Within r²SCAN, InGa3Ge4O14 [R-3m] (remark: doubtful: the cell and its end members may not have kept one structure) is found to have an E_mix (ref. In2Ge2O7 and Ga2Ge2O7, both Fd-3m) of -2.667 meV per atom.
GaGe4In3O14 [R-3m] was studied in r²SCAN (remark: doubtful: the cell and its end members may not have kept one structure), where its E_mix (ref. In2Ge2O7 and Ga2Ge2O7, both Fd-3m) equals -6.321 meV per atom.